Crystal, Symmetry, Case, experiment, Method, Result
Mg3Fe3O8, Imm2, -, -, r2SCAN+U, maximum local magnetic moment 3.79 Bohr magnetons; saturation magnetic polarisation Js 0.32 T; unsigned degree of spin polarisation at EF 100 %; energy by which FM order is favored over the best competing order -113 meV per magnetic atom
CuFeSeS, Cmm2, -, -, r2SCAN, density 4.73 g/cc; ΔE vs. competing phases 15 meV/atom; cohesive energy 3.96 eV atom⁻¹
L12 TaCo3, Pm-3m, no spin, "TaCo3 (α, Cu3Au type, Pm-3m): density 12.25 g/cm³ (X-ray density, metastable phase, X-ray diffraction)", r2SCAN, density 12.73 g/cc; cohesive energy 5.59 eV atom⁻¹; density of states at the Fermi level 0.624 per eV per atom
TlAuSe₃, "C2/c, monoclinic", -, -, vdW-DF3-opt2, heat of formation -0.12 eV atom⁻¹